First-principles data

tetragonal CoPd4Zn [P4/mmm], under 3 GPa pressure / PBEsol+SOC / magnetization M: 0.45 μB/atom
hexagonal Nb4SiC2P [P-6m2] / RPA@r²SCAN / ΔHf: -0.75 eV per atom
hexagonal LuNiPb [P63mc] / DFT-PBEsol / volume per atom: 19.9 A^3/atom
tetragonal MoPd2Ag [P4/mmm], under 16 GPa pressure / TASK / density of states N(E) averaged over approximately EF ± 0.2 eV: 0.563 states/eV per atom / mean Fermi speed: 4.046 10⁵ m/s / spin polarisation of the electronic states near the Fermi level: 88.48 % / highest spin magnetic moment among all atomic sites: 2.571 μ_B